DFT results

## PbGeSiO<sub>6</sub> (P2, #3)
r²SCAN results
hole mass (harmonic mean over directions): 2.910 m_e

## Sn4Se3Te (Pm)
r2SCAN+rVV10 results
volume: 28 Å³ per atom